Q: What does PBEsol give for CeAlSi2 (P-3m1)?
A: The log10 of the Kondo temperature T$_K$ in K is 2.0, the fraction of time with no 4f electrons on Ce within the Kondo model is 4 % and the 4f hybridization strength averaged over the 3 eV below the Fermi level is 86 meV.

Task: estimate the PBEsol result for Al4 Ce1 Ru5 (C2/m).
Answer: log10 of the Kondo temperature T$_K$ in K 4.5, fraction of time with no 4f electrons on Ce within the Kondo model 47 % and 4f hybridization strength averaged over the 3 eV below the Fermi level 824 meV